We ran LDA on Co₅Pd₂ (space group C2/m) (+3% biaxial strain parallel to (100)) and found that its calculated band gap is 0.0 eV.